{"compound": "Mn2InTaO6", "space_group": "R3", "method": "r2SCAN meta-GGA", "a-axis lattice constant [angstrom]": 5.364, "lattice constant c [angstrom]": 14.21}
{"compound": "Y5TiN6", "space_group": "C2/m", "method": "r2SCAN meta-GGA", "a-axis lattice constant [angstrom]": 5.857, "lattice parameter b [angstrom]": 10.14, "lattice constant c [angstrom]": 5.848, "density [g/cm³]": 5.850, "average nearest-neighbor distance ⟨dNN⟩ [angstrom]": 2.309, "β (conventional cell) [degrees]": 109.5}
{"compound": "La2In", "space_group": "Pnma", "method": "r2SCAN meta-GGA", "a-axis lattice constant [angstrom]": 7.082, "lattice parameter b [angstrom]": 5.583, "lattice constant c [angstrom]": 10.03, "density [g/cm³]": 6.579, "average nearest-neighbor distance ⟨dNN⟩ [angstrom]": 3.322, "shortest nearest-neighbor distance [angstrom]": 3.265}
{"compound": "CaLaAsSe", "space_group": "R3m", "method": "r2SCAN meta-GGA", "a-axis lattice constant [angstrom]": 4.333, "lattice constant c [angstrom]": 20.95}
{"compound": "hcp Ag", "space_group": "P63/mmc", "system": "In substituting for Ag, 1 in 36", "method": "DFT (PBEsol)", "a-axis lattice constant [angstrom]": 2.872, "lattice constant c [angstrom]": 4.706, "average bond length at the dopant site (12 nearest neighbors) [angstrom]": 2.894, "relative variation of the volume per atom [%]": 0.539}
{"compound": "NpAs2", "space_group": "P4/nmm", "method": "DFT (PBEsol)", "a-axis lattice constant [angstrom]": 3.908, "lattice constant c [angstrom]": 7.890, "lab value": "a = 3.962, c = 8.115 Å (ZrSiS type)"}
{"compound": "BaRh2P2", "space_group": "I4/mmm", "system": "Fe dopant on a Rh site (Fe_Rh), 1 in every 10 substituted", "method": "r2SCAN meta-GGA", "a-axis lattice constant [angstrom]": 3.923, "lattice constant c [angstrom]": 12.76, "average bond length at the dopant site (4 nearest neighbors) [angstrom]": 2.218, "relative variation of the volume per atom [%]": -1.014}
{"compound": "In3AlSb4", "space_group": "P3m1", "method": "HSE06 hybrid DFT", "a-axis lattice constant [angstrom]": 4.550, "lattice constant c [angstrom]": 14.97, "density [g/cm³]": 5.309, "average nearest-neighbor distance ⟨dNN⟩ [angstrom]": 2.769, "shortest nearest-neighbor distance [angstrom]": 2.681}
{"compound": "Ga3AlP3As", "space_group": "Pm", "system": "Sn dopant on an Al site (Sn_Al), 1 in every 4 substituted", "method": "r2SCAN meta-GGA", "a-axis lattice constant [angstrom]": 6.418, "lattice parameter b [angstrom]": 3.934, "lattice constant c [angstrom]": 6.747, "average bond length at the dopant site (4 nearest neighbors) [angstrom]": 2.575, "relative variation of the volume per atom [%]": 1.810}
{"compound": "Ga3Al5N7As", "space_group": "Cm", "method": "r2SCAN meta-GGA", "a-axis lattice constant [angstrom]": 21.78, "lattice parameter b [angstrom]": 3.240, "lattice constant c [angstrom]": 5.604}
{"compound": "InGaTe2", "space_group": "P3m1", "system": "Tl dopant on an In site (Tl_In) (site 1 of 4), dopant: Tl, 25%", "method": "HSE06+D3", "a-axis lattice constant [angstrom]": 4.200, "average bond length at the dopant site (4 nearest neighbors) [angstrom]": 2.796, "relative variation of the volume per atom [%]": 0.249}
{"compound": "NaSr3Be3B3O9F4", "space_group": "R3m", "method": "r2SCAN meta-GGA", "a-axis lattice constant [angstrom]": 10.51, "lattice constant c [angstrom]": 8.373, "lab value": "a = 10.447, c = 8.309 Å (single crystal)"}
{"compound": "parkerite-type Rh3Bi2Se2", "system": "P dopant on a Se site (P_Se), dopant: P, 25%", "method": "r2SCAN meta-GGA", "a-axis lattice constant [angstrom]": 11.45, "lattice parameter b [angstrom]": 8.374, "lattice constant c [angstrom]": 8.286, "average bond length at the dopant site (3 nearest neighbors) [angstrom]": 2.282, "relative variation of the volume per atom [%]": -2.193}
{"compound": "Ta2O5", "space_group": "Cmmm", "system": "Ge substituting for O (site 1 of 3), 1 in 20", "method": "r2SCAN meta-GGA", "a-axis lattice constant [angstrom]": 3.834, "lattice parameter b [angstrom]": 13.06, "lattice constant c [angstrom]": 3.980, "average bond length at the dopant site (2 nearest neighbors) [angstrom]": 1.899, "relative variation of the volume per atom [%]": 3.251}
{"compound": "Mg2YPd", "space_group": "Cmcm", "system": "Pt dopant on a Pd site (Pt_Pd), 1 in every 6 substituted", "method": "r2SCAN meta-GGA", "a-axis lattice constant [angstrom]": 4.182, "lattice parameter b [angstrom]": 10.16, "lattice constant c [angstrom]": 8.256, "average bond length at the dopant site (9 nearest neighbors) [angstrom]": 2.826, "relative variation of the volume per atom [%]": -0.179}
{"compound": "MgZn3O4", "space_group": "C2/m", "system": "Ni dopant on a Zn site (Ni_Zn) (site 2 of 2), dopant: Ni, 16.7%", "method": "r2SCAN meta-GGA", "a-axis lattice constant [angstrom]": 10.94, "lattice parameter b [angstrom]": 6.586, "lattice constant c [angstrom]": 5.469, "average bond length at the dopant site (4 nearest neighbors) [angstrom]": 1.973, "relative variation of the volume per atom [%]": -0.640}